Computed values

Q: What does HSE06 hybrid DFT give for SrB2C2 (I4/mcm, no. 140)?
A: The magnetic moment is 0.0 μB/atom.

Task: estimate the r2SCAN meta-GGA result for a neutral vacancy on the copper sublattice in CuZn19SnGe19N40 (P1, no. 1).
Answer: vacancy-induced Δμ_tot 1 μ_B

Task: estimate the r²SCAN+rVV10 result for Sn2MoO7 (P2_1/c, no. 14).
Answer: theoretical minimum direct band gap 2.16 eV

Task: estimate the r2SCAN meta-GGA result for a neutral N vacancy in HfTi2Sn3B2O9N2 (P3) (N-rich).
Answer: defect formation energy 8.4 eV